First-principles data

| compound | system | functional | remark | energy barrier for polarization reversal [meV per formula unit] |
|---|---|---|---|---|
| polar Pca2₁ ZrO2 containing Ca on 3.12% of cation sites together with compensating O-site vacancies on 1.56% of O sites | uniform switching with polar-spacer interchange, (111) film, ε_biax = +1%, one quasirandom Zr31CaO63 cell | HSE06 on r2SCAN+rVV10 geometries | not checked against measurements | 35.1 |